DFT results

Mn1 Rb1 Te3 Y1 (space group Cmcm) / HSE06 / theoretical least direct gap 2.32 eV / theoretical band gap with spin-orbit coupling 2.02 eV
Co9 Hf1 Ta2 (space group R-3m) / r2SCAN / states at the Fermi level per eV per atom of its element (Hf 5d) 0.69 / states at the Fermi level per eV per atom of its element (Ta 5d) 1.00 / states at the Fermi level per eV per atom of its element (Co 3d) 1.10
Br7 Hg3 Rb1 (space group C2/m) / r²SCAN+rVV10 / mean Bader basin volume (Rb) 29.9 Å³ / mean Bader basin volume (Hg) 24.0 Å³ / mean Bader basin volume (Br) 35.3 Å³
SrYAu (space group P4/nmm) / r2SCAN / volume 32 Å³/atom
tetragonal CuI / r²SCAN+rVV10 / distance to the next valence band 0.00 eV
C17H11BrN2 (space group P-1) / r²SCAN+rVV10 / electron mass (at 23° from [101]) 1.5 m_e / electron mass (at 10° from [1−1−1]) 4.3 m_e / electron mass (at 16° from [01−1]) 9.1 m_e
PbO2 (space group P21/m) / r²SCAN+rVV10 / electron mass (at 2° from the normal to the bc plane) 7.8 m_e / electron mass (along b) 8.2 m_e / electron mass (at 2° from c) 21 m_e
SrRh2Sb2 (space group C2/m) / r2SCAN / shear modulus 32.7 GPa / Young's modulus 85.7 GPa / Poisson ratio 0.31 / density 7.71 g/cm³ / hydrostatic bulk modulus 72.1 GPa / universal anisotropy index 0.88
Ag3 Cd2 O6 Pu1 (space group C2/m) / r2SCAN / magnetic moment 0.0 μB/atom
C4H12O6P2 (space group P-1) / HSE06 / theoretical band gap 8.0 eV
Mn2VO4(OH) (space group Pnma) / r²SCAN+U / effective density of valence states at 300 K 5.7e+20 per cm³ / distance to the next valence band of its spin 0.00 eV / distance to the valence top of the other spin 0.03 eV
Au1 Ca2 Pd4 Sn3 (space group P-4m2) / r2SCAN / states at Fermi level with spin-orbit coupling 0.48 per eV per atom